Calculated properties

We ran TM on Ti2Ag3AuGa2 (space group P4mm) and found that its average DOS within approximately ±0.4 eV of the Fermi level is 0.618 states/eV per atom, its spin polarisation in the vicinity of the Fermi level is 4.24 % and its max. atomic spin moment m$_{s}$ is 0.720 μB.